## the aqueous equilibrium [Ni(H2O)6]²⁺ + NO2⁻ ⇌ [Ni(NO2)(H2O)4]⁺ + 2 H2O, ligand, in any protonation state: nitrite
ωB97M-V/SMD//B3LYP-D4 with no outer waters results
remark: this method missed its lab check; the method's mean absolute error on like measurements is 8.1 log units
log10 of the binding constant at 25 °C: 4.9
standard Gibbs energy of reaction at 25 °C: -28.0 kJ/mol

## clean Si(001)-(2×1) with one C substituted at the closest like top-layer site that is not bonded to the reaction site, reaction SiH2Cl2(g) → SiHCl2* + H* (dissociative adsorption) at the two atoms of one dimer (bare Si and bare Si), 2.36 nm² cell
r2SCAN+rVV10 results
remark: not checked against measurements
adsorption energy before reaction (negative if bound): -0.46 eV
reaction energy (from the separated reactants to the product): -2.49 eV

## hexagonal La2O3 [P-3m1], Si on La's site next to interstitial O, in its lowest form at each charge
r2SCAN meta-GGA results
remark: the supercell may bias an open shell's anisotropy; not checked against measurements
slope of the formation energy with tensile biaxial strain in the (001) plane (charge +2, Fermi level at the valence band top): 271 meV/%
slope of the formation energy with tensile strain under uniaxial stress along [100] (charge +2, Fermi level at the valence band top, minimum over orientations): 3 meV/%
slope of the formation energy with tensile strain under uniaxial stress along [100] (charge +2, Fermi level at the valence band top, maximum over orientations): 76 meV/%

## amorphous In-Zn mixed oxide with a molar In-to-Zn ratio of 1:5, In atom (neighbours O at 2.07, 2.07, 2.15 and 2.19 Å; H at 2.00 Å; nearest metal Zn at 3.03 Å; 2.0 Å from the defect) at an O vacancy holding one H (charge 0; as H on metal; the missing O was bonded to 2 In and 1 Zn; nearest metals In at 2.3 Å, Zn at 2.5 Å, Zn at 2.6 Å, In at 2.7 Å and In at 2.8 Å)
LAK on r2SCAN geometries results
remark: a learned potential made the glass; the structure isn't a minimum in HSE06; this form is never the stable one in HSE06
net s spin on the atom (in its PAW sphere): 0.001 electrons
net p spin on the atom (in its PAW sphere): 0.004 electrons
net d spin on the atom (in its PAW sphere): 0.002 electrons

## cubic Sc2O3 [Ia-3], B on Sc's site, on the 24d site with 6 O neighbours at a mean 2.12 Å
r2SCAN meta-GGA results
distance from the B atom to its nearest neighbour, O (charge +4): 1.40 Å
displacement of the B atom from the lattice site (charge +4): 0.98 Å
distance from the B atom to its nearest neighbour, O (charge +3): 1.45 Å
displacement of the B atom from the lattice site (charge +3): 0.78 Å
distance from the B atom to its nearest neighbour, O (charge +1): 1.40 Å
displacement of the B atom from the lattice site (charge +1): 0.95 Å

## substitutional Ga at a lattice site 4.0 Å below the stepped Mo(321) surface
rev-vdW-DF2 results
height of Ga above the clean surface's top atoms: -4.03 Å
displacement of Ga from the lattice site: 0.03 Å
distance from Ga to the nearest Mo: 2.74 Å
Bader charge of Ga: -0.16 e
largest displacement of a host atom: 0.06 Å

## the gas-phase reaction TaF4(NHMe) → TaF4 + NHMe
a collision-limit estimate on r2SCAN-D4//PBE0-D3(BJ) results
remark: not checked against measurements
log10 of an upper bound on the high-pressure rate constant in s⁻¹ (200 °C): -21.7
log10 of an upper bound on the high-pressure rate constant in s⁻¹ (300 °C): -14.6
log10 of an upper bound on the high-pressure rate constant in s⁻¹ (400 °C): -9.6

## gas-phase dissociative electron attachment e⁻ + P(vinyl)3 → P(vinyl)2⁻ + C2H3
r2SCAN-D4//ωB97X-D3(BJ) results
remark: not checked against measurements
thermochemical threshold energy at 0 K: 1.45 eV

## TiF4(ads) on β-Si3N4(0001), surface termination 6.0 NH2/nm² + 6.0 NH/nm², coverage 0.67 per nm², intact
ωB97M-V//r2SCAN+rVV10 results
remark: not checked against measurements
adsorption energy (negative if bound): -1.20 eV

## AbA BcB CbC polytype of 3-layer MoS2, sites lettered from the bottom, anions in capitals
optB86b-vdW results
remark: not checked against measurements
mean electrostatic potential at layer 2's atoms minus layer 1's (from the bottom): -50.3 mV
mean electrostatic potential at layer 3's atoms minus layer 2's (from the bottom): -9.0 mV

## polar orthorhombic (Pca21) HfO2 with Lu on 3.12% of the cation sites and Nb on 3.12% of the cation sites, stress-free, one quasi-random Hf30LuNbO64 cell
DFT (PBEsol) results
remark: not checked against measurements
lattice constant a: 5.231 Å
lattice constant b: 5.019 Å
lattice constant c: 5.045 Å

## amorphous InGaZnO4, In atom (bonded to 5 O and 1 H; to 5 O without the defect; 1.98 Å from the defect) at interstitial H (charge -1; as H on metal; nearest metals In at 1.9 Å, In at 2.0 Å, Ga at 3.2 Å, Ga at 3.3 Å and Ga at 3.4 Å)
r2SCAN meta-GGA results
remark: not checked against measurements; a learned potential made the glass; usually not the lowest form at this charge; includes a lasting rearrangement of the glass; without the cell's charged background, about 0.2 eV higher per unit of positive charge; with the core hole its sign may differ
initial-state In 1s binding-energy shift (relative to its element's mean in the defect-free film): 0.36 eV
initial-state In 1s binding-energy shift (relative to the same atom without the defect): 0.21 eV

## amorphous In-Ga-Zn oxide (In:Ga:Zn = 1:2:1), O atom (bonded to 1 In and 2 Ga; to 2 In and 2 Ga without the defect; 2.70 Å from the defect) at interstitial H (charge -1; as a hydroxyl; nearest metals Ga at 2.3 Å, In at 2.5 Å, Ga at 2.6 Å, In at 2.8 Å and Ga at 2.9 Å)
LAK on r2SCAN geometries results
remark: such values missed their lab check; a learned potential made the glass; it may ionize in a larger cell; metals trap two of the electrons, and in HSE06 such forms are almost never as stable as charge +1; includes a lasting rearrangement of the glass
quadrupole coupling C_Q of ¹⁷O: 4.71 MHz

## conversion of adsorbed CHCHCHCHCHO and adsorbed oxygen into adsorbed CHCHCHCHCO and adsorbed OH on Rh(111)
rev-vdW-DF2 results
remark: not checked against measurements
reaction energy (each species adsorbed separately): -0.15 eV

## gaseous tetraisopropoxozirconium (Zr(OiPr)4), Zr atom (bonded to 4 O), isolated molecule
PBEsol ΔSCF on r2SCAN+rVV10 geometries results
remark: its lab check passed, but lacked some of these elements; its calibration, in a metal, may not carry over; less sure for a transition metal in a compound
core-level Zr 3d5/2 binding energy (from the vacuum level, calibrated to one measured line): 186.26 eV

## a-HfO2/a-In3GaZn2O8 stack, model's only O atom bonded to two Hf, one Ga and one In in the amorphous HfO2 in a stack
PBEsol on HSE06 geometries results
remark: atoms' shifts narrowly missed their lab check; one small model of the interface; includes this model's interface dipole
initial-state O 1s binding-energy shift (relative to the mean line inside the amorphous In3GaZn2O8): 0.01 eV

## zinc-blende boron arsenide, Si in an interstitial position, charge +2, no free-carrier scattering, 1e20 defects/cm³
HSE06 (partly with r2SCAN force constants) + T-matrix and Boltzmann transport results
remark: the same calculation in r2SCAN missed its lab check on dopants that give free carriers; from a small supercell, whose images affect the defect strongly
lattice thermal conductivity at 200 K: 216 W/(m K)
lattice thermal conductivity at 400 K: 113 W/(m K)
lattice thermal conductivity at 600 K: 86.4 W/(m K)

## baddeleyite-type hafnium oxide, C at the O position, in its lowest form at each charge
DD-r2SCAN results
remark: the supercell may bias an open shell's anisotropy; not checked against measurements
lowest principal value of the elastic dipole (positive if it expands the crystal) (charge +3, Fermi level at the valence band top): -8.0 eV
middle principal value of the elastic dipole (positive if it expands the crystal) (charge +3, Fermi level at the valence band top): 0.6 eV
highest principal value of the elastic dipole (positive if it expands the crystal) (charge +3, Fermi level at the valence band top): 7.4 eV

## a-In–Ga–Zn–O with cation ratio In:Ga:Zn = 1:1:2, In atom (neighbours O at 2.02, 2.05, 2.10, 2.13 and 2.33 Å; nearest metal Ga at 3.04 Å; 5.16 Å from the defect) at an O vacancy (charge +1; the missing O was bonded to 1 In, 1 Ga and 2 Zn; nearest metals Zn at 1.8 Å, In at 2.0 Å, Zn at 2.3 Å, Ga at 2.5 Å and Zn at 3.2 Å)
LAK on r2SCAN geometries results
remark: a learned potential made the glass; it may ionize in a larger cell; this form is never the stable one in HSE06
net s spin on the atom (in its PAW sphere): 0.003 electrons
net p spin on the atom (in its PAW sphere): 0.001 electrons
net d spin on the atom (in its PAW sphere): 0.001 electrons

## an adlayer of atomic Cl on Si-terminated NbSi2(10-12), 1.53 nm² cell
r2SCAN+rVV10//rev-vdW-DF2 results
remark: not checked against measurements; the surface itself rearranges; at best metastable in rev-vdW-DF2; may be far too high, as forms that rebuild the surface were set aside
mean formation energy per adsorbate (13.0 per nm², against Cl2(g)): -1.49 eV

## W [Im-3m], free-standing 1.28 nm diameter [110] nanowire, 36 atoms per repeat
r2SCAN meta-GGA results
remark: magnetic here, unlike the bulk, perhaps spuriously
largest atomic magnetic moment: 0.10 μB
lowest atomic magnetic moment (negative if opposed to the largest): -0.02 μB
net sum of the atomic magnetic moments (per 36-atom cell): 0.76 μB

## diamond (carbon), substitutional O, charge -1, 1 unpaired electron, no free-carrier scattering
PBEsol (partly with r2SCAN force constants) + T-matrix and Boltzmann transport results
remark: the same calculation in r2SCAN missed its lab check on dopants that give free carriers; leaves out scattering by the defect's spin or reorientation; rough, as its spin state depends on the k-points
lattice thermal conductivity at 300 K (1e17 defects/cm³): 2300 W/(m K)
lattice thermal conductivity at 300 K (1e18 defects/cm³): 2170 W/(m K)
lattice thermal conductivity at 300 K (1e19 defects/cm³): 1550 W/(m K)
lattice thermal conductivity at 300 K (1e20 defects/cm³): 660 W/(m K)
lattice thermal conductivity at 300 K (1e21 defects/cm³): 237 W/(m K)

## S substituting for Ti at the coincidence interface of C54 TiSi2(001) with Ru(0001), one solute atom per 0.79 nm², matched at 1:3 surface cells, rotated by 29.9°, Ru strained by 2% and 1.4%, with a the shortest axis and c the longest
RPBE results
remark: the same calculation in r2SCAN missed its lab check; an idealized interface, with no sites tried inside the Ru; the conductor would break within itself first
Rice-Wang change in the work of separation per solute atom (negative if embrittling) (solute on the Ru fracture surface): -3.99 eV

## solid Cd(C11H22N2PSSe)2 (C11H22N2PSSe has SMILES CC(C)P(=S)(N=C([Se-])N1CCCC1)C(C)C), molecular crystal, space group P-1, 2 formula units per primitive cell, an ordered model of a disordered crystal
r2SCAN-D4//rev-vdW-DF2 results
remark: the same calculation in rev-vdW-DF2 missed its lab check on differences between like compounds
static sublimation energy (no vibrations): 206.9 kJ/mol
sublimation enthalpy at 298 K (estimated as the static energy minus 2RT): 202.0 kJ/mol
D4 dispersion part of the static sublimation energy: 133.4 kJ/mol

## a-In–Ga–Zn–O with cation ratio In:Ga:Zn = 4:2:3, O atom (bonded to 3 In; 3.04 Å from the defect) at an O vacancy (charge 0; the missing O was bonded to 1 In, 1 Ga and 1 Zn; nearest metals Ga at 1.5 Å, Zn at 1.6 Å, In at 2.1 Å, In at 3.2 Å and In at 3.4 Å)
HSE06 on r2SCAN geometries results
remark: such values missed their lab check; a learned potential made the glass
quadrupole coupling C_Q of ¹⁷O: -3.81 MHz

## CH3C(O)NC* dissociation into CH3CO* and CN* on Cu(111)
harmonic transition-state theory on rev-vdW-DF2 results
remark: this method missed its lab check on barriers
log10 of the forward rate constant in s⁻¹ (200 °C): 0.6
log10 of the forward rate constant in s⁻¹ (300 °C): 2.7
log10 of the forward rate constant in s⁻¹ (400 °C): 4.2
log10 of the backward rate constant in s⁻¹ (300 °C, per site at unit coverages): 4.9

## the aqueous reaction H3PO4 + Si(OH)3(OSiF3) → Si(OH)3(OP(O)(OH)2) + SiF3(OH), undissociated molecules at 1 mol/L in pure water, no explicit solvent
DLPNO-CCSD(T)/CBS//B3LYP-D4 plus ωB97M-V/SMD solvation results
remark: checked against only a few measurements
Gibbs energy of reaction at 25 °C: 7.2 kJ/mol

## bilayer α-In2Se3 with oppositely polarized layers (tetrahedral sides inward) sliding from AcBbA BcCaB into AcBbA CaAbC registry, under a vertical pressure of 0.5 GPa, sites lettered from the bottom, anions in capitals
rev-vdW-DF2 results
remark: the same calculation in r2SCAN+rVV10 missed its lab check; a layer's own planes slip at some shifts, so it may keep its form only by symmetry; sensitive to the choice of valence shells
width of a shear domain wall (Frenkel-Kontorova model): 3.05 nm

## amorphous In-Zn mixed oxide with a molar In-to-Zn ratio of 1:3, O atom (of a hydroxyl; neighbours Zn at 2.16 Å (which has 4 O), In at 2.25 Å (5 O), Zn at 2.26 Å (5 O); H at 0.974 Å; 0.97 Å from the defect) at interstitial H (charge +1; as a hydroxyl; nearest metals Zn at 2.2 Å, Zn at 2.3 Å, In at 2.7 Å, In at 2.8 Å and Zn at 2.9 Å), 1 eV broadening, energy scale calibrated to ZnO's measured peak
r2SCAN with a full core hole results
remark: such values missed their lab check; a learned potential made the glass
onset of the O K-edge absorption (where the cross-section reaches 0.25 Mb): 533.22 eV
centroid of the O K-edge absorption (over 528 to 548 eV): 538.80 eV
peak energy of the O K-edge absorption (the only peak): 535.8 eV

## model native oxide of Cu: Cu2O(100), bridging OH coverage 5.6 per nm², reaction C6H6N* + H2O → aniline + OH* at a full inhibitor layer of aniline (bound by aniline + OH* → C6H6N* + H2O; 4.2 per nm²), 1.43 nm² cell, gas at 10 Pa
transition-state theory on HSE06-D3(BJ)//r2SCAN+rVV10 results
remark: r2SCAN+rVV10 missed its lab check on layers' densities and losses; a higher saddle may lie on the way; an unconfirmed saddle; the top comes before the co-reactant splits; with estimated vibrations
Arrhenius activation energy of the reaction from the adsorbed state (250 °C): 1.45 eV
log10 of the rate constant of the reaction from the adsorbed state in s⁻¹ (250 °C): 0.6
log10 of the reaction probability per collision (250 °C): -13.8

## adsorbed CCHCHCHC(C)O on Ir(211)
optB88-vdW//rev-vdW-DF2 results
remark: the same calculation in rev-vdW-DF2 missed its lab check
formation energy (against CH4(g), H2O(g) and H2(g)): 6.10 eV

## Ru on the Al site at the (101)[010] symmetric tilt grain boundary of θ-CuAl2, 1.08 solute atoms per nm²
LAK + Landauer transport results
remark: the same calculation in r2SCAN missed its lab check on pure metals' clean boundaries; a lower structure of the clean boundary exists; may not be converged
specific resistance added to the clean boundary's: 0.122 fΩ m²
specific resistance: 0.798 fΩ m²
mean electron reflection probability: 43.3 %
Landauer conductance per area: 0.5426 ×10¹⁵ S/m²